In-Zn-O in the amorphous phase (In:Zn at. ratio 5:1), O atom (bonded to 3 In and 1 Zn at 2.02 to 2.29 Å), quenched structure 6, no defects
functional: HSE06 on r²SCAN geometries
remark: such values missed their lab check; a learned potential made the glass
quadrupole coupling C_Q of ¹⁷O: 3.70 MHz

In-Zn-O in the amorphous phase (In:Zn at. ratio 1:5), O atom (bonded to 2 In and 3 Zn; 3.89 Å from the defect) at interstitial H (charge +1; as a hydroxyl; nearest metals Zn at 2.3 Å, Zn at 2.4 Å, Zn at 2.5 Å, Zn at 2.6 Å and Zn at 3.1 Å)
functional: HSE06 on r²SCAN geometries
remark: such values missed their lab check; a learned potential made the glass
quadrupole coupling C_Q of ¹⁷O: -1.06 MHz

Ga-Zn-O in the amorphous phase (Ga:Zn at. ratio 5:1), O atom (bonded to 2 Ga and 1 Zn; 2.69 Å from the defect) at an O vacancy holding one H (charge -1; as H on metal; the missing O was bonded to 2 Ga and 1 Zn; nearest metals Ga at 1.6 Å, Ga at 1.6 Å, Zn at 2.3 Å, Ga at 2.9 Å and Ga at 3.1 Å)
functional: HSE06 on r²SCAN geometries
remark: such values missed their lab check; a learned potential made the glass; metals trap two of the electrons
quadrupole coupling C_Q of ¹⁷O: 5.91 MHz

amorphous Ga-Zn oxide (Ga:Zn = 1:2), O atom (bonded to 2 Ga and 1 Zn; 2.78 Å from the defect) at an O vacancy holding one H (charge +1; as H on metal; the missing O was bonded to 1 Ga and 3 Zn; nearest metals Zn at 1.8 Å, Zn at 1.9 Å, Zn at 2.8 Å, Ga at 3.0 Å and Zn at 3.2 Å)
functional: LAK on r²SCAN geometries
remark: such values missed their lab check; a learned potential made the glass; includes a lasting rearrangement of the glass
quadrupole coupling C_Q of ¹⁷O: 4.82 MHz

In-Ga-O in the amorphous phase (In:Ga at. ratio 1:1), O atom (bonded to 3 In; 2.55 Å from the defect) at an O vacancy holding one H (charge -1; as H on metal; the missing O was bonded to 1 In and 2 Ga; nearest metals Ga at 1.6 Å, Ga at 1.6 Å, In at 2.3 Å, In at 3.4 Å and Ga at 3.6 Å)
functional: LAK on r²SCAN geometries
remark: such values missed their lab check; a learned potential made the glass; metals trap two of the electrons, and in HSE06 such forms are almost never as stable as charge +1
quadrupole coupling C_Q of ¹⁷O: 3.22 MHz

non-crystalline In–Ga–Zn oxide with [In]:[Ga]:[Zn] = 3:2:1, O atom (bonded to 2 In and 1 Ga; 2.86 Å from the defect) at an O vacancy holding one H (charge +1; as H on metal; the missing O was bonded to 1 In, 1 Ga and 1 Zn; nearest metals Ga at 1.8 Å, Zn at 1.9 Å, In at 2.3 Å, Ga at 3.2 Å and Ga at 3.5 Å)
functional: LAK on r²SCAN geometries
remark: such values missed their lab check; a learned potential made the glass
quadrupole coupling C_Q of ¹⁷O: 4.42 MHz

Ga-Zn-O in the amorphous phase (Ga:Zn at. ratio 1:5), O atom (bonded to 4 Zn; 2.92 Å from the defect) at an O vacancy with one H 2.3 Å away (charge -1; as H on metal; the missing O was bonded to 2 Ga and 1 Zn; the metals nearest to the vacant site are Ga at 1.6 Å, Ga at 1.8 Å, Zn at 2.5 Å, Zn at 2.9 Å and Zn at 3.3 Å)
functional: r²SCAN
remark: such values missed their lab check; a learned potential made the glass; metals trap two of the electrons, and in HSE06 such forms are almost never as stable as charge +1
quadrupole coupling C_Q of ¹⁷O: 2.59 MHz
field-gradient asymmetry η: 0.89

amorphous Ga-Zn oxide (Ga:Zn = 1:1), O atom (bonded to 2 Ga and 1 Zn; 2.62 Å from the defect) at interstitial H (charge -1; as H on metal; nearest metals Ga at 1.5 Å, Zn at 2.8 Å, Zn at 2.9 Å, Ga at 3.1 Å and Ga at 3.2 Å)
functional: r²SCAN
remark: such values missed their lab check; a learned potential made the glass; usually not the lowest form at this charge
quadrupole coupling C_Q of ¹⁷O: 5.09 MHz
field-gradient asymmetry η: 0.25